Calculated properties

* cesium hexafluorozirconate in P$\bar{3}$m1: r2SCAN calculated band-gap energy 7.63 eV
* HfZrCoNi in Amm2: PBEsol+DMFT calculated band-gap energy 0.00 eV